Computed values

the pre-reactive complex for gas-phase ligand exchange between RuCl₄ and SiH(CH₃)₃ to form RuHCl₃ and SiCl(CH₃)₃ (singlet) was studied in ωB97X-D3(BJ) (remark: a ground state's spin is unsure), where its entropy relative to the separated reactants at 298 K and 1 bar equals -152.3 J/(mol K). Re diffusing by the vacancy mechanism in WC (#187) (on W's site, paired with a vacancy of W) was studied in DFT (r2SCAN), where its net Bader charge of the Re atom in the transition state equals 1.07 e, its μ(Re) at the transition state equals 0 Bohr magnetons, its relaxation volume at the saddle point equals -0.7 Å³ and its minimum Re-C distance at the transition state equals 2.14 Å. HF/HCl attack on the Si–N bond of Si(OSiH₃)₃–NHSiH₃ (SiON cluster model) in water (3 further explicit waters, etchant at 1 mol/L, its parts already together, associative path) was studied in PBE0-D3(BJ)/SMD//B3LYP-D4 (remark: this method missed its lab check), where its relative Gibbs energy of the pre-reactive complex (25 °C, separated reactants as zero) equals 15.9 kJ mol⁻¹, its first transition-state Gibbs energy referenced to infinitely separated reactants (silicon–fluorine bond formation and 2 hydrogen transfers, 25 °C) equals 43.6 kJ mol⁻¹, its free energy ΔG of the reaction intermediate referenced to infinitely separated reactants (adduct, 25 °C) equals 3.7 kJ mol⁻¹, its free energy of the second transition state (Si–N bond breaking) relative to the isolated reactants at 25 °C equals 17.7 kJ mol⁻¹ and its Gibbs free energy of the product complex relative to the separated reactants at 25 °C equals -48.5 kJ mol⁻¹. F on O's site next to a vacancy of O in rutile GeO2 (P42/mnm) (charge 0, spin 1/2, about C2v symmetry, nucleus: O with 3 Ge at 1.87 to 1.92 Å, 4.44 Å from the atom with the most spin, mean of 2 alike) was studied in DD-PBE0 on HSE06 geometries, where its Fermi contact hyperfine coupling a_iso of ¹⁷O equals -3.58 MHz, its ¹⁷O anisotropic hfi parameter (A∥ − a)/2 equals -0.53 MHz, its oxygen-17 quadrupole coupling constant (QCC) equals 7.89 MHz and its net unpaired spin inside the atomic Voronoi polyhedron equals 0.003 electrons. An Al atom (bonded to 8 Ti at 2.69 to 3.12 Å, 1 Hf at 2.79 Å and 1 La at 3.18 Å; bonded to the added La; in the electrode's outer plane) at La on Hf's site (2.7 Å into the amorphous HfO2 from the electrode's outer plane) in a stack of amorphous HfO₂ film with Ti₃AlC(001) top and bottom electrodes was studied in PBEsol ΔSCF on r²SCAN geometries (remark: atoms' shifts narrowly missed their lab check; one small model of the interface; the stack's own moments are left out; the frozen core made Al's shifts 12% off in test molecules), where its Al 2p binding energy shift with respect to the average peak position within the electrode without the defect equals -0.52 eV, its initial-state term of the Al 2p XPS chemical shift, measured from the mean peak position within the electrode of the model without the defect equals -0.42 eV and its final-state (FS) part of the aluminum 2p photoemission shift from the average line inside the electrode before the defect is introduced equals -0.10 eV. Va_{Sb} in zinc blende GaSb (#216) (charge +1, atom: Ga with 3 Sb at 2.60 to 2.61 Å, 3.2 Å from the defect) was studied in r²SCAN ΔSCF (remark: such values missed their lab check, which had only other elements; one k-point can split like atoms by about 0.3 eV), where its Ga 2p initial-state CLS vs. defect-free bulk equals 0.68 eV. Within DFT (r2SCAN), V_As near the HfO₂/GaAs(001) interface (Ga-terminated GaAs) (7.6 Å into the GaAs from interface 1, the upper cation-terminated (001) face of GaAs against HfO2, at a site bonded to 4 Ga) (remark: one site in one model; shallow levels aren't counted; the defect moves or rebonds away from this site) is found to have a preferred charge state in the p-type limit (Fermi level at the GaAs VBM) of 1 e and a q (EF at GaAs CBM) of -3 e. the reaction Ta(N(CH3)2)5(NH2)* + H* → Ta(N(CH3)2)4(NH2)* + HN(CH3)2* on N-terminated ε-TaN(10-11) was studied in rev-vdW-DF2 (remark: this method missed its lab check; only an estimate, as no saddle converged), where its activation barrier from reactants adsorbed at infinite separation equals 0.49 eV. Within DFT (r2SCAN), Bi-for-Ru substitution in amorphous Ru₅₀Ta₅₀ (mean over sites) (remark: this method missed its lab check; a learned potential made the glass; some hops differ from the host atom's; only 1 site gave a value; sites were chosen for an easy hop of the host's atom) is found to have an Ea(vacancy hop) − Ea(Ru self-hop), from barrier difference minus vacancy binding of -1.15 eV. The F_{O}-C_{Al} associate in corundum (Al₂O₃) (charge +1, spin 1/2, about C1 symmetry, nucleus: Al with 5 O at 1.83 to 2.13 Å and 1 F at 1.85 Å, 3.17 Å from the atom with the most spin) was studied in PBEsol on HSE06 geometries, where its ²⁷Al quadrupolar coupling constant equals -6.58 MHz and its net unpaired spin inside the atomic Voronoi polyhedron equals 0.009 electrons. Within DD-RSH-CAM, Pd_{Si} in ZrSiO₄ (#141) (remark: less sure for a partly filled d or f shell; the carriers may be the host's own; a charge may not be stable) is found to have an E(2+/+) - E_VBM of 0.44 eV and an E_CBM - E(2+/+) of 7.56 eV. Within r²SCAN ΔSCF on HSE06 geometries, a Zn atom (bonded to 3 O at 2.00 to 2.07 Å and 1 S at 2.56 Å; bonded to the added S; 2.7 Å into the amorphous InGaZnO4 from the interface) at an O vacancy with added S (charge 0; 1.5 Å into the amorphous InGaZnO4 from the interface) in a stack of a-SiO₂/a-InGaZnO₄ stack (remark: atoms' shifts narrowly missed their lab check; one small model of the interface) is found to have a change in the same atom's Zn 2p binding energy on introducing the defect of -0.12 eV.